Simulation summary

r2SCAN+D4 predicts that zinc-blende BP (F-43m) (shear strain of +2.25% between the [110] and [001] directions) has a calculated band gap of 1.29 eV. In the lab, unstrained BP (F-43m) shows a band gap of 2.1 eV (indirect).

DFT-PBEsol predicts that zinc-blende CdSe (F-43m) has a hole mass (harmonic mean over directions) of 0.132 m_e, a shear modulus (Hill average) of 15.39 GPa, a Young's modulus (Hill average) of 41.97 GPa, an elastic constant C11 of 62.76 GPa and an elastic constant C12 of 45.27 GPa. As measured, CdSe (F-43m) has a Young's modulus of 53 GPa (film, on GaSb (211)B substrate, nanoindentation). As measured, CdSe (P63mc) has a hole mass of 0.6 m_e and a shear modulus of 15.3 GPa.